{"formula": "anti-rutile Ti2N", "xc": "BLYP", "density of states within about 0.2 eV of the Fermi level [states/eV per atom]": 0.504}
{"formula": "HfNi4Au", "sg": "F-43m", "xc": "r2SCAN+rVV10", "density of states within about 0.2 eV of the Fermi level [states/eV per atom]": 0.589}
{"formula": "Mg3CuAl3Ge2", "sg": "P-62m", "xc": "HSE", "density of states within about 0.2 eV of the Fermi level [states/eV per atom]": 0.266}
{"formula": "RbCsPb2As2", "sg": "C2/m", "xc": "GGA-PBEsol", "remark": "doubtful: it relaxed to a cell whose proportions differ from the given one's by over 8%", "density of states within about 0.2 eV of the Fermi level [states/eV per atom]": 0.053, "shear modulus (Hill average) [GPa]": 12.84, "Young's modulus (Hill average) [GPa]": 32.90, "elastic constant C11 [GPa]": 47.90, "elastic constant C12 [GPa]": 15.15, "elastic constant C13 [GPa]": 16.97}
{"formula": "Pd3Ir3GeSi2", "sg": "P-6", "xc": "BEEF-vdW", "density of states within about 0.2 eV of the Fermi level [states/eV per atom]": 0.666}
{"formula": "InHBrI", "sg": "R3m", "xc": "TASK", "density of states within about 0.2 eV of the Fermi level [states/eV per atom]": 0.550, "mean Fermi velocity [10⁵ m/s]": 3.721}
{"formula": "β-Sn", "sg": "I41/amd", "case": "+1.5% uniaxial strain along [110]", "xc": "TPSS", "density of states within about 0.2 eV of the Fermi level [states/eV per atom]": 0.486, "mean Fermi velocity [10⁵ m/s]": 12.72}
{"formula": "LaCuGa2Al", "sg": "Imm2", "xc": "BEEF-vdW", "density of states within about 0.2 eV of the Fermi level [states/eV per atom]": 0.300}
{"formula": "gamma′-Fe3PtN", "xc": "r2SCAN+SOC", "density of states within about 0.2 eV of the Fermi level [states/eV per atom]": 0.669, "largest spin moment on one atom [μB]": 2.832, "largest orbital moment on one atom, in size [μB]": 0.123}
{"formula": "SrHg2Si2", "sg": "I4/mmm", "xc": "PBEsol+D3(BJ)", "density of states within about 0.2 eV of the Fermi level [states/eV per atom]": 0.358}
{"formula": "NiCuSn4", "sg": "P4/mmm", "case": "[110], [001] shear strain component = +3.6%", "xc": "rSCAN", "density of states within about 0.2 eV of the Fermi level [states/eV per atom]": 0.353}
{"formula": "Ti2GaN", "sg": "P63/mmc", "xc": "HISS", "density of states within about 0.2 eV of the Fermi level [states/eV per atom]": 0.313}
{"formula": "SrAg2GaGe", "sg": "Imm2", "xc": "r2SCAN+rVV10", "density of states within about 0.2 eV of the Fermi level [states/eV per atom]": 0.356}
{"formula": "TiCu2Zn", "sg": "Fm-3m", "xc": "DFT-LDA", "density of states within about 0.2 eV of the Fermi level [states/eV per atom]": 0.392, "mean Fermi velocity [10⁵ m/s]": 4.531, "shear modulus (Hill average) [GPa]": 62.51, "Young's modulus (Hill average) [GPa]": 166.7, "elastic constant C11 [GPa]": 199.1, "elastic constant C12 [GPa]": 150.0}
{"formula": "Ba4N3F", "sg": "Pm-3m", "xc": "HSE", "density of states within about 0.2 eV of the Fermi level [states/eV per atom]": 0.960}
{"formula": "Zr2TaN3", "sg": "Immm", "xc": "r²SCAN", "density of states within about 0.2 eV of the Fermi level [states/eV per atom]": 0.348}
{"formula": "Ba2N2F", "sg": "C2/c", "xc": "DFT-LDA", "density of states within about 0.2 eV of the Fermi level [states/eV per atom]": 0.402}
{"formula": "CsKO2Cl", "sg": "Cm", "case": "cell parameters taken from CsRbO2Cl", "xc": "HSEsol+SOC", "density of states within about 0.2 eV of the Fermi level [states/eV per atom]": 0.853}
{"formula": "TaAl5", "sg": "Cm", "xc": "r2SCAN+D3(BJ)+SOC", "density of states within about 0.2 eV of the Fermi level [states/eV per atom]": 0.337}
{"formula": "Ni2HfGe2", "sg": "I4/mmm", "xc": "HSE12s+SOC", "density of states within about 0.2 eV of the Fermi level [states/eV per atom]": 0.336}
{"formula": "BaPdGe3", "sg": "I4mm", "case": "-3% uniaxial strain along [110], other dimensions held", "xc": "MS0", "density of states within about 0.2 eV of the Fermi level [states/eV per atom]": 0.355, "energy relative to the unstrained cell [meV/atom]": 7.538, "uniaxial stress, positive in tension [GPa]": -4.229}
{"formula": "SrMgZn2Si2", "sg": "P-3m1", "xc": "BEEF-vdW", "density of states within about 0.2 eV of the Fermi level [states/eV per atom]": 0.174}
{"formula": "rutile RuO2", "case": "+3% (110) biaxial strain", "xc": "r²SCAN", "density of states within about 0.2 eV of the Fermi level [states/eV per atom]": 0.529, "energy relative to the unstrained cell [meV/atom]": 37.50, "mean in-plane stress, positive in tension [GPa]": 18.12}
{"formula": "CoGaGe", "sg": "F-43m", "xc": "r2SCAN+rVV10", "density of states within about 0.2 eV of the Fermi level [states/eV per atom]": 0.615, "mean Fermi velocity [10⁵ m/s]": 6.181, "Drude plasma energy (mean over directions) [eV]": 6.780, "resistivity times mean free path, ρλ (mean over directions) [10⁻¹⁶ Ω m²]": 7.151}